Task: estimate the rev-vdW-DF2 result for Ge$_{2}$BiSbTe$_{5}$ (space group R3m, No. 160).
Answer: formation energy from the elements -0.12 eV/atom